Simulation summary

Crystal, Symmetry, System, Functional, K_0 [GPa]
Ga3BN2P2, "P-4m2, tetragonal", -, PBEsol, 146
Hf2GaN, R-3m, -, PET-OMat-S (machine-learned potential), 151
InAl4PAs4, R3m, -, SevenNet-l3i5 (machine-learned potential), 63
InV2, "I4/mmm, tetragonal", -, PBEsol, 147
Zn3Mg2Se3TeS, "Cm, monoclinic", -, PBEsol, 55
Na2InSbBr6, R3, -, MACE-MPA-0 (machine-learned potential), 15
VNbB4, "Pmmm, orthorhombic", superlattice with 1/1 periodicity, PET-OMAD-S (machine-learned potential), 244
CaGa2S2Te2, C2, -, HISS, 33
CdCs2Cl2Br2, "I4/mmm, tetragonal", -, PBE0, 16
Cs2Li2ThO4, C2/m, -, MACE-MPA-0 (machine-learned potential), 43
HfSn3S6Se2, R-3m, -, PBEsol, 39
Pt2Nb3Ta5, "Amm2, orthorhombic", -, MACE-MPA-0 (machine-learned potential), 199
Ni8Re, "I4/mmm, tetragonal", -, PBEsol, 252
NbAlO4, "I41md, tetragonal", -, PBEsol, 221
MoW4Nb, "C2/m, monoclinic", -, PBEsol, 291
PtNiTa10, "C2/m, monoclinic", -, MACE-MPA-0 (machine-learned potential), 209
ZrSc3, "Cmmm, orthorhombic", -, PBEsol, 65
SnLi2Rb2O4, "C2/m, monoclinic", -, MACE-MPA-0 (machine-learned potential), 65
Ge2SSe, R-3m, -, PET-OMAD-S (machine-learned potential), 66
Pt5Zn, C2/m, -, MACE-MPA-0 (machine-learned potential), 229
Al5Ni, P4/mmm, -, EAM (force field), 81
TaCuSn, P63/mmc, -, PET-OMAD-S (machine-learned potential), 155
LiSb3O4I2, "Amm2, orthorhombic", -, SevenNet-l3i5+D3(BJ) (machine-learned potential), 51
Ti5NbAl2C4, P3m1, -, SevenNet-l3i5 (machine-learned potential), 168